Calculated properties

* cubic GaCoMo(1 1 0) (space group F-43m, #216), 7.9-Å-thick slab: r2SCAN meta-GGA average distance from each atom to its closest neighbor 2.333 Å, slab thickness d between the centres of the outermost atoms 6.053 Å, minimum interatomic distance 2.302 Å
* tetragonal PdPtCo$_{2}$(1 1 0) (space group P4/mmm, #123), 5.6-Å-thick slab: r2SCAN meta-GGA average distance from each atom to its closest neighbor 2.602 Å, slab thickness d between the centres of the outermost atoms 3.914 Å, minimum interatomic distance 2.559 Å
* Hf2IrPd, (001) film, about 9 Å thick (on the ordered crystal's own axes), with Ni for the outermost Ir: DFT (PBEsol) average distance from each atom to its closest neighbor 2.631 Å, z$_{max}$ − z$_{min}$ of the atomic positions 6.583 Å, distance from a substituent to the closest unsubstituted atom of the slab 2.602 Å
* tetragonal Co$_{4}$RuZr$_{5}$(1 1 0) (space group P4/mmm, #123), 4.5-Å-thick slab: r2SCAN meta-GGA average distance from each atom to its closest neighbor 2.530 Å, slab thickness d between the centres of the outermost atoms 2.320 Å, minimum interatomic distance 2.504 Å
* cubic GaCo$_{2}$Fe(1 1 0) (space group Fm-3m, #225), 8.0-Å-thick slab: DFT (PBEsol) average distance from each atom to its closest neighbor 2.379 Å, slab thickness d between the centres of the outermost atoms 6.343 Å, minimum interatomic distance 2.351 Å
* MgHfIr2 (space group Fm-3m), (110) surface, 6.7 Å film: r2SCAN meta-GGA average distance from each atom to its closest neighbor 2.683 Å, slab thickness d between the centres of the outermost atoms 5.149 Å, minimum interatomic distance 2.649 Å
* hexagonal InPdTi(10-10) (space group P-62m, #189), 11.0-Å-thick slab: DFT (PBEsol) average distance from each atom to its closest neighbor 2.716 Å, slab thickness d between the centres of the outermost atoms 9.739 Å, minimum interatomic distance 2.663 Å
* tetragonal AlGa$_{4}$Co$_{5}$(1 1 0) (space group P4/mmm, #123), 4.0-Å-thick slab: DFT (PBEsol) average distance from each atom to its closest neighbor 2.471 Å, slab thickness d between the centres of the outermost atoms 2.521 Å, minimum interatomic distance 2.441 Å
* Pd$_{2}$YbSi, (010)-oriented film, ~10 Å thick, outermost Pd replaced by Pt: DFT (PBEsol) average distance from each atom to its closest neighbor 2.490 Å, z$_{max}$ − z$_{min}$ of the atomic positions 9.300 Å, distance from a substituent to the closest unsubstituted atom of the slab 2.332 Å
* YScAuAg (space group F-43m), (110) surface, 4.9 Å film: r2SCAN meta-GGA average distance from each atom to its closest neighbor 2.776 Å, slab thickness d between the centres of the outermost atoms 2.954 Å, minimum interatomic distance 2.700 Å
* tetragonal AuCo$_{2}$Zr$_{2}$(1 0 0) (space group P4/mbm, #127), 10.3-Å-thick slab: r2SCAN meta-GGA average distance from each atom to its closest neighbor 2.561 Å, slab thickness d between the centres of the outermost atoms 8.966 Å, minimum interatomic distance 2.479 Å
* WTi2VC4, (11-20) film, about 8 Å thick, with Nb for the outermost Ti: DFT (PBEsol) average distance from each atom to its closest neighbor 2.055 Å, z$_{max}$ − z$_{min}$ of the atomic positions 6.314 Å, distance from a substituent to the closest unsubstituted atom of the slab 2.058 Å
* triclinic CrCa$_{2}$N$_{3}$(1 0 0) (space group P-1, #2), 9.4-Å-thick slab: HSE06 hybrid DFT average distance from each atom to its closest neighbor 1.939 Å, slab thickness d between the centres of the outermost atoms 8.098 Å, minimum interatomic distance 1.639 Å
* Mo3Al2C (space group P4132), (001) surface, 6.8 Å film: r2SCAN meta-GGA average distance from each atom to its closest neighbor 2.219 Å, slab thickness d between the centres of the outermost atoms 6.094 Å, minimum interatomic distance 1.952 Å
* monoclinic Sn$_{2}$TaS$_{4}$Se$_{2}$ (space group Cm, #8), freestanding sheet, 1L nanosheet: rVV10 average distance from each atom to its closest neighbor 2.560 Å, z$_{max}$ − z$_{min}$ of the atomic positions 3.379 Å, lattice constant a 3.683 Å, unit cell dimension b 19.98 Å
* MoTa$_{3}$, (100)-oriented film, approximately 9 Å thick, {110} in cubic notation, with tungsten replacing the outermost molybdenum: DFT (PBEsol) average distance from each atom to its closest neighbor 2.710 Å, z$_{max}$ − z$_{min}$ of the atomic positions 6.721 Å, distance from a substituent to the closest unsubstituted atom of the slab 2.679 Å
* monoclinic CdCu$_{2}$GeSTe$_{3}$(0 1 0) (space group Cm, #8), 12.7-Å-thick slab: HSE06 hybrid DFT average distance from each atom to its closest neighbor 2.419 Å, slab thickness d between the centres of the outermost atoms 13.04 Å, minimum interatomic distance 2.168 Å
* PVS4 (space group C2/m), sheet, 1 layer: rVV10 average distance from each atom to its closest neighbor 2.137 Å, z$_{max}$ − z$_{min}$ of the atomic positions 3.779 Å, lattice constant a 6.824 Å, unit cell dimension b 11.33 Å
* tetragonal Cu$_{2}$Pd$_{5}$Hf(1 0 0) (space group I4/mmm, #139), 4.0-Å-thick slab: r2SCAN meta-GGA average distance from each atom to its closest neighbor 2.556 Å, slab thickness d between the centres of the outermost atoms 2.360 Å, minimum interatomic distance 2.518 Å
* Ti3In (space group Pmmn), (100) surface, 11.8 Å film: r2SCAN meta-GGA average distance from each atom to its closest neighbor 2.782 Å, slab thickness d between the centres of the outermost atoms 9.816 Å, minimum interatomic distance 2.652 Å
* hexagonal Al$_{3}$Co$_{2}$RhHf$_{3}$(10-10) (space group P-62m, #189), 5.9-Å-thick slab: r2SCAN meta-GGA average distance from each atom to its closest neighbor 2.489 Å, slab thickness d between the centres of the outermost atoms 4.577 Å, minimum interatomic distance 2.420 Å
* tetragonal RuNb$_{7}$(1 0 0) (space group I4/mmm, #139), 6.9-Å-thick slab: r2SCAN meta-GGA average distance from each atom to its closest neighbor 2.758 Å, slab thickness d between the centres of the outermost atoms 4.588 Å, minimum interatomic distance 2.637 Å
* rhombohedral Mn$_{2}$SSe$_{2}$ (space group R-3m, #166), freestanding sheet, number of layers: 2: rVV10 average distance from each atom to its closest neighbor 2.520 Å, z$_{max}$ − z$_{min}$ of the atomic positions 14.84 Å, average interlayer spacing 8.898 Å
* monoclinic Al$_{2}$Ga$_{4}$Ca$_{3}$(0 1 0) (space group C2/m, #12), 8.8-Å-thick slab: r2SCAN meta-GGA average distance from each atom to its closest neighbor 2.756 Å, slab thickness d between the centres of the outermost atoms 6.902 Å, minimum interatomic distance 2.505 Å
* tetragonal Cu$_{3}$Ag$_{7}$(1 1 0) (space group P4/mmm, #123), 6.0-Å-thick slab: r2SCAN meta-GGA average distance from each atom to its closest neighbor 2.686 Å, slab thickness d between the centres of the outermost atoms 4.175 Å, minimum interatomic distance 2.389 Å
* hexagonal Ga$_{3}$RhCa$_{3}$Ge$_{2}$(10-10) (space group P-62m, #189), 11.9-Å-thick slab: r2SCAN meta-GGA average distance from each atom to its closest neighbor 2.714 Å, slab thickness d between the centres of the outermost atoms 10.98 Å, minimum interatomic distance 2.633 Å
* Ba3CuIn (space group C2/m), (010) surface, 8.6 Å film: r2SCAN meta-GGA average distance from each atom to its closest neighbor 3.083 Å, slab thickness d between the centres of the outermost atoms 7.730 Å, minimum interatomic distance 2.422 Å
* tetragonal Ni$_{5}$AsTe$_{2}$ (space group I4/mmm, #139), freestanding sheet, number of layers: 2: r²SCAN+D3(BJ) average distance from each atom to its closest neighbor 2.463 Å, z$_{max}$ − z$_{min}$ of the atomic positions 15.92 Å, average interlayer spacing 9.354 Å
* rhombohedral B$_{2}$NP(11-20) (space group R3m, #160), 7.3-Å-thick slab: r2SCAN meta-GGA average distance from each atom to its closest neighbor 1.664 Å, slab thickness d between the centres of the outermost atoms 6.834 Å, minimum interatomic distance 1.446 Å
* monoclinic AgPt$_{5}$Mg$_{6}$(0 0 1) (space group P2/m, #10), 20.5-Å-thick slab: r2SCAN meta-GGA average distance from each atom to its closest neighbor 2.704 Å, slab thickness d between the centres of the outermost atoms 18.61 Å, minimum interatomic distance 2.611 Å
* Mg2Rh2Si (space group P4/mbm), (100) surface, 12.1 Å film: r2SCAN meta-GGA average distance from each atom to its closest neighbor 2.439 Å, slab thickness d between the centres of the outermost atoms 10.97 Å, minimum interatomic distance 2.202 Å
* ScPd6Ga2 (space group C2/m), (110) surface, 7.7 Å film: r2SCAN meta-GGA average distance from each atom to its closest neighbor 2.545 Å, slab thickness d between the centres of the outermost atoms 5.992 Å, minimum interatomic distance 2.506 Å